Calculated properties

When trigonal Nb10Ge6S (space group #162) is calculated with r2SCAN, the free-carrier plasma frequency is 2.72 eV, the v_F,rms is 3.16 ×10⁵ m/s, the ρλ is 22.5 ×10⁻¹⁶ Ω m², the ħω_p,min is 2.66 eV, the largest principal value of ω_p is 2.82 eV and the resistivity–mean free path product along the best axis is 20.1 ×10⁻¹⁶ Ω m².
When tetragonal CdBa2 (space group #139) is calculated with r2SCAN+rVV10, the enthalpy of formation is -0.3 eV atom⁻¹.
We ran r2SCAN on cubic LaBaB12 (space group #225) and found that its bare intraband plasma frequency ħω_p is 4.08 eV, its energy of the lowest-lying plasmon is 1.44 eV, its width of the transparency window above the plasmon is 0.53 eV, its percentage of solar radiation absorbed by an opaque slab is 60 %, its VLT (10 nm film) is 63 % and its mean imaginary part of the interband dielectric function from 800 to 2500 nm is 3.5.
We ran r2SCAN on tetragonal FeNb5 (space group #123) and found that its slope of ln(magnetic moment) vs. ln(volume) is 2.58 and its bulk modulus is 168 GPa.
When trigonal Cu2MgThSi2 (space group #164) is calculated with r2SCAN, the nearest-neighbour Cu–Si distance is 2.40 Å, the nearest-neighbour Mg–Cu distance is 2.73 Å and the nearest-neighbour Th–Si distance is 3.05 Å.
When monoclinic Bi7O5F11 (space group #5) is calculated with r2SCAN, the Bader volume averaged over Bi sites is 17.9 Å³, the Bader volume averaged over O sites is 12.6 Å³ and the Bader volume averaged over F sites is 14.0 Å³.
When triclinic C15H12ClFN2O5 (space group #2) is calculated with r2SCAN+rVV10, the nearest-neighbour C–H distance is 1.08 Å, the nearest-neighbour C–O distance is 1.22 Å, the nearest-neighbour O–N distance is 1.22 Å, the nearest-neighbour C–F distance is 1.33 Å, the nearest-neighbour C–N distance is 1.35 Å and the nearest-neighbour C–C distance is 1.37 Å.
We ran r2SCAN on tetragonal Cu2AcSrF8 (space group #82) and found that its nearest-neighbour Cu–F distance is 1.98 Å, its nearest-neighbour Sr–F distance is 2.47 Å and its nearest-neighbour Ac–F distance is 2.48 Å.
When triclinic C18H20Ag2N8 (space group #2) is calculated with r2SCAN+rVV10, the Bader volume averaged over Ag sites is 25.0 Å³, the Bader volume averaged over C sites is 9.7 Å³, the Bader volume averaged over N sites is 16.9 Å³ and the Bader volume averaged over H sites is 5.3 Å³.
We ran r2SCAN on orthorhombic SnScCuSe2S (space group #63) and found that its band gap E_g neglecting spin-orbit coupling (r2SCAN) is 1.09 eV.
When rhombohedral RhBa8P3Cl4 (space group #166) is calculated with r2SCAN+rVV10, the in-plane (ab) electron effective mass is 1.1 m0 and the electron mass parallel to the c-axis is 0.78 m0.
We ran r2SCAN+rVV10 on hexagonal AuSrSb (space group #194) and found that its calculated band gap is 0.0 eV.
We ran r2SCAN on tetragonal Pt3NiCa2Sb4 (space group #115) and found that its density of states at the Fermi level with spin-orbit coupling is 0.49 per eV per atom.
When Ba2IrAuGe (space group P4/nmm) is calculated with r2SCAN, the Ge 4s orbital occupancy per atom is 1.6, the barycentre of the filled part of the Ge 4s band referenced to the Fermi energy is -8.98 eV, the Ge 4p orbital occupancy per atom is 3.2 and the barycentre of the filled part of the Ge 4p band referenced to the Fermi energy is -3.51 eV.
We ran r2SCAN on tetragonal CuPtRhNb (space group #119) and found that its Re(ε) at 633 nm is 10 and its Im(ε) at 633 nm is 28.
We ran r2SCAN+rVV10 on monoclinic Ta4PdCo2Se12 (space group #12) and found that its barycentre of the filled part of the Se 4p band referenced to the Fermi energy is -3.42 eV.
When RbAgO (space group I4/mmm) is calculated with r2SCAN shifted to the HSE06 gap, the photon energy at which the direct absorption coefficient reaches 1 μm⁻¹ is 3.17 eV, the calculated absorption threshold measured from the band-gap energy is 0.32 eV, the photon energy at which the direct absorption coefficient reaches 10 μm⁻¹ is 4.03 eV, the direct-transition absorption coefficient α(589 nm) is 0.00 per μm and the theoretical maximum power conversion efficiency of a 0.5 μm thick solar cell from direct absorption is 2.4 %.
We ran r2SCAN on orthorhombic Cu3Ni (space group #65) and found that its nearest-neighbour Cu–Cu distance is 2.50 Å and its nearest-neighbour Ni–Cu distance is 2.50 Å.
We ran r2SCAN on rhombohedral Ni8CoSc3 (space group #160) and found that its slope of ln(magnetic moment) vs. ln(volume) is 1.46 and its bulk modulus is 160 GPa.
We ran r2SCAN on V5GaAl2 (space group I4/mmm) and found that its Al 3p orbital occupancy per atom is 2.5 and its barycentre of the filled part of the Al 3p band referenced to the Fermi energy is -3.65 eV.
When CsTcF6 (space group R-3m) is calculated with r2SCAN, the net spin moment is 0.2 μ_B/atom.
When orthorhombic Ag2SbAsS4 (space group #74) is calculated with r2SCAN, the barycentre of the filled part of the As 4s band referenced to the Fermi energy is -11.00 eV, the As 4p orbital occupancy per atom is 2.5, the S 3p orbital occupancy per atom is 4.7 and the barycentre of the filled part of the S 3p band referenced to the Fermi energy is -3.99 eV.
When Cs2Li2NpS4 (space group C2/m) is calculated with r2SCAN+rVV10, the highest spin moment in any atom-centred sphere is 2.93 μB.
We ran r2SCAN on monoclinic V2PaTl3S6 (space group #12) and found that its nearest-neighbour V–S distance is 2.55 Å, its nearest-neighbour Pa–S distance is 2.65 Å and its nearest-neighbour Tl–S distance is 3.16 Å.